{"formula": "BaCaN", "sg": "F-43m, No. 216", "xc": "r²SCAN+rVV10", "ρ [g/cm3]": 3.80, "energy above the convex hull of competing phases [meV per atom]": 77, "crystal binding energy relative to isolated atoms [eV atom⁻¹]": 3.79, "N(E_F) [per eV per atom]": 0.52}